DFT results

DD-r²SCAN predicts that the Al$_\text{Si}$-B$_\text{Si}$ complex in beta-silicon nitride [P6$_{3}$/m, #176] (most favourable atomic arrangement for each defect charge) (remark: the supercell may bias an open shell's anisotropy; not checked against measurements) has a strain derivative of the defect formation energy, dE_f/dε, for biaxial tension in the (001) plane, q = -1, E$_{F}$ at the VBM of 23 meV/%, a strain derivative of the defect formation energy for uniaxial stress along [100] (tensile strain positive), charge state -1, E$_{F}$ at the VBM, minimum over defect orientations of -10 meV/% and a max ∂E$_{form}$/∂ε for [100] uniaxial stress, tension positive, maximum taken over orientations, charge state q = -1, ε$_{F}$ = VBM of 30 meV/%.
r²SCAN ΔSCF on r²SCAN+rVV10 geometries gives a C atom (bonded to 2 C and N) of intact adsorbed aniline on Si0.5Ge0.5(100)-(2×1), with one Cl on each dimer atom (coverage 0.82 per nm²) (remark: not checked against measurements; one random arrangement of the alloy) a C 1s core-electron binding energy shift (ΔCEBE) relative to C bonded to N and 2 C in an isolated aniline molecule of 0.13 eV, an initial-state part of the C 1s shift (relative to C bonded to N and 2 C in gaseous aniline) of 1.71 eV and a final-state (screening) part of the C 1s shift (relative to C bonded to N and 2 C in gaseous aniline) of -1.58 eV.
HSE06 on r²SCAN+rVV10 geometries gives a free-standing (001) slab of tetragonal (P42/nmc) ZrO$_{2}$ with 6 cation layers (1 oxygen per 26 Å² of each face exchanged for 2 fluorine apiece, indices for lattice parameters 3.6, 3.6 and 5.2 Å) (remark: not checked against measurements; the film left that phase as it relaxed, and what it became depends on the search; the bare film is only metastable) a reaction energy ΔE$_{r}$ of the pristine film with HF, releasing H$_{2}$O, per O replaced by 2 F (negative if favourable) of -2.689 eV.
harmonic transition-state theory on r²SCAN+rVV10//rev-vdW-DF2 gives the reaction Rh(C2H4)(Cp)* → Rh(Cp)* + C2H4* on Rh(111) (remark: the same calculation in rev-vdW-DF2 missed its lab check on barriers; an adsorbate's ring lies on the surface, and has nearly left its metal; the slab's lower magnetic state isn't used) a log10 of the forward rate constant in s⁻¹ at 200 °C of 8.7, a log10 of the forward rate constant in s⁻¹ at 300 °C of 9.4 and a log10 of the forward rate constant in s⁻¹ at 400 °C of 9.8.
B3LYP-D4/C-PCM gives the intermediate in the aqueous cleavage of the Si-H bond of SiH2(SiH3)-H (a cluster model of silicon) by NH2O⁻ (3 further explicit waters, etchant at 1 mol/L, associative path; at this point: adduct) a Si–H distance to the leaving group of 1.564 angstrom, a length of the new Si-O bond of 1.948 angstrom and an angle between the newly formed bond and the leaving-group bond of 176 deg.
r²SCAN with a full core hole predicts that an O atom (neighbours Ga at 1.81 Å (which has 5 O), Ga at 1.84 Å (4 O), Zn at 2.06 Å (4 O)) in amorphous Ga-Zn mixed oxide with a molar Ga-to-Zn ratio of 1:1 (pristine, quenched model 3, 1 eV broadening, energies calibrated against the measured ZnO peak) (remark: such values missed their lab check; a learned potential made the glass) has a rising-edge energy at 0.25 Mb in the O K-edge absorption spectrum of 532.42 eV, an E$_{centroid}$ (O K-edge XAS, 528–548 eV) of 538.82 eV, a location of the 1st of 3 maxima in the O K-edge absorption cross-section of 534.7 eV, an O K-edge XAS peak position (peak 2 of 3) of 537.8 eV and an energy of the 3rd of 3 peaks in the O K-edge XAS spectrum of 546.6 eV.
DFT (r2SCAN) gives InAlP$_{2}$ (P-4m2) with 6.25% S substitution for P (1.4×10²¹ cm⁻³) (ordered alloy supercell, periodic charge-neutral doping, pristine r2SCAN lattice constants, SOC not included) (remark: not checked against measurements) a doping-induced valence band edge shift (aligned at the host cores) of -0.108 eV, an unfolded spectral weight of the valence band maximum of 95 %, a projection of the VBM state onto S of 1.9 %, a shift of the conduction band minimum on doping, referenced to the host atomic cores of -0.078 eV, a band-unfolding weight of the CBM state of 88 % and a percentage contribution of sulfur to the conduction band minimum (CBM) of 4.6 %.
DD-PBE0 on HSE06 geometries gives the Ca$_\text{Hf}$-Si$_\text{Hf}$ complex in m-hafnia (charge -1, spin 1/2, about C1 symmetry, nucleus: Hf with 7 O at 2.02 to 2.33 Å, 3.54 Å from the atom with the most spin) (remark: this charge is never the stable one; the isotropic part lacks core polarization) an A$_{iso}$(¹⁷⁷Hf) of -9.52 MHz and a ¹⁷⁷Hf dipolar HFC A$_{dip}$ (A∥ = A$_{iso}$ + 2A_dip) of 0.70 MHz.
r²SCAN+rVV10 gives the band of the O-H stretch of hydrogen-bonded OH bonded to two Al and Ru (the lower in wavenumber of 2 such; one mode per cell) at the reacting site after the step O-H* + RuCp2 → O-Ru(C5H5)* + CpH on hydroxylated (0001) surface of α-Al$_{2}$O$_{3}$ at a bridging OH coverage of 15.3 nm⁻² (slab model with a cell area of 1.4 nm²) (remark: such values missed their lab check in r2SCAN+rVV10; the product may have lower forms) a harmonic wavenumber of 3511 cm^-1 and a harmonic band position after H → D exchange of 2556 cm^-1.
r²SCAN+rVV10//rev-vdW-DF2 gives the loss of one F atom from adsorbed TiF$_{4}$ to the Si/Ti-terminated Ti$_{5}$Si$_{3}$(0001) surface, leaving TiF$_{3}$* and F* (remark: the same calculation in rev-vdW-DF2 missed its lab check; run without spin, with rev-vdW-DF2's change with spin added; the program warned about an electronic state; the saddle has no imaginary mode on a rigid slab) an E$_{a}$ from the adsorbed reactant of 0.01 eV.
HSE06 ΔSCF on r²SCAN+rVV10 geometries gives an F atom (bonded to As of the surface) of reacted ClF3 (split into Cl (on As), F (on As) and 2 × F (on Ga)) on clean GaAs(110) slab (areal coverage of 0.74 per square nanometer) (remark: its lab check passed, but had no case like this; other products may be lower) a F 1s BE (vs. E$_{vac}$ of the adsorbate-free surface, one-point calibration to experiment) of 689.04 eV.
ωB97M(2) with measured sublimation enthalpies and rev-vdW-DF2's formation energy of the solid gives the reaction Co(Me-amd)2(g) + 6 SiH2Cl2(g) → CoSi2(s) + 4 SiHCl3(g) + 2 C2H2(g) + 4 HCN(g) + 9 H2(g) (Me-amd: N,N'-dimethylacetamidinate) (remark: the same calculation in ωB97M-V missed its lab check) a ΔH$_{rxn}$(298 K) of 7.18 eV.
HSE06+D3(BJ) predicts that an S vacancy near the interface of amorphous HfO$_{2}$ on one-layer MoS$_{2}$ (monolayer MoS$_{2}$ side of interface 1, 1.5 Å in, site with 3 Mo neighbours) (remark: one site in one model; this method missed its lab check) has an isotropic Mo-95 hyperfine coupling constant of the atom with the largest spin density, charge state +1 of -24.6 MHz.
DFT-PBEsol gives random substitution of nickel by molybdenum in cubic nickel monoaluminide [Pm-3m, #221] (concentration 6% on the nickel sublattice, 2.8 per 100 sites overall) a g(E$_{F}$), electronic density of states per atom at the Fermi level of 0.43 states/(eV atom).
ωB97X-D3(BJ) gives the first-order saddle point on the gas-phase protolysis pathway from Ru(OH)F$_{4}$ + H$_{2}$O to Ru(OH)$_{2}$F$_{3}$ + HF (S = 3/2) a magnitude of the imaginary vibrational frequency of 330 cm^-1, a net charge of the first reactant fragment from Hirshfeld population analysis of -0.04 e and a total spin population on the atoms of the first reactant of 2.93.
PBEsol on HSE06 geometries gives the Ga$_\text{Mg}$-Sc$_\text{Mg}$ complex in cubic magnesium oxide [Fm-3m, #225] (charge +1, spin 1/2, about C2v symmetry, nucleus: O with 1 Ga at 2.02 Å and 5 Mg at 2.11 to 2.15 Å, 2.02 Å from the atom with the most spin, mean of 2 alike) (remark: this charge is never the stable one) a ¹⁷O Fermi contact term of -88.4 MHz, a ¹⁷O anisotropic hfi parameter (A∥ − a)/2 of -7.95 MHz, a C$_{Q}$(¹⁷O) of -2.09 MHz and a net unpaired spin inside the atomic Voronoi polyhedron of 0.057 electrons.